Simulation summary

When RuO4 adsorbed on a full inhibitor layer of benzotriazole (bound by benzotriazole → C6H5N3*; 1.9 per nm²), less one molecule per cell, on bare Ru(0001) (1.57 nm² cell) is calculated with r2SCAN+rVV10, the shortest distance from the molecule's O to the surface's Ru is 1.95 Å, the height of the precursor's Ru above the undisturbed layer's top heavy atom is 0.5 Å and the net Bader charge of the adsorbed molecule is -1.40 e.